r2SCAN predicts that Nb2 O6 Sr1 [C2/m] has a highest vibration at Γ, without the longitudinal shift of 858 cm⁻¹, a strongest Raman line between 120 and 400 cm⁻¹ of 134 cm⁻¹, a scattering efficiency of the strongest Raman line between 120 and 400 cm⁻¹ of 227.0 10⁻⁹ per cm and steradian, a scattering efficiency of all the Raman lines between 120 and 400 cm⁻¹, longitudinal ones aside of 696.6 10⁻⁹ per cm and steradian and a share of the strongest Raman line between 120 and 400 cm⁻¹ in the spectrum's area of 15 %.